| Crystal | System | Theory | Remark | Result |
|---|---|---|---|---|
| free-standing (100) slab of tetragonal (P42/nmc) Hf0.5Zr0.5O2 with 8 cation layers | hkl for a 3.6 × 3.6 × 5.2 Å cell, Hf/Zr planes alternating, 1 × (O → 2 Cl) per face per 37 Å² | LDA on r2SCAN+rVV10 geometries | not checked against measurements; the bare film is only metastable | surface reaction energy for HCl on the bare film, per O swapped for 2 Cl with H2O eliminated (negative if downhill) -2.920 eV |
| isolated slab with 8 metal-atom layers built from bulk ferroelectric Pca21 ZrO2 in the (101) orientation | P along c, 1 F⁻ added to the P+ surface and 1 H⁺ to the P− surface per 37 Å² | r2SCAN on r2SCAN+rVV10 geometries | not checked against measurements; the bare film is only metastable | E(products) − E(reactants) per pair of charges put on the faces when the bare slab takes up HF -3.769 eV |